Computed values

Cs₂MoOBr₅ (space group I4mm), -1.5% biaxial strain in the (001) plane by PBEsol+U -> largest single-site spin moment (m_max) 0.961 Bohr magnetons
Mg₂Sc₂MoWO₈ (space group C2/m), at 15 GPa by DFT (PBEsol) (remark: not the ground state) -> largest single-site spin moment (m_max) 0.638 Bohr magnetons
GdTaO₄ (space group P2/c), -2% biaxial strain in the (001) plane by r2SCAN meta-GGA -> largest single-site spin moment (m_max) 6.928 Bohr magnetons, strain energy per atom 9.094 meV per atom, mean in-plane stress σ∥ (positive = tensile) -5.965 GPa
BeCuF₄ (space group P2₁/c) by HSE06 hybrid DFT -> largest single-site spin moment (m_max) 0.846 Bohr magnetons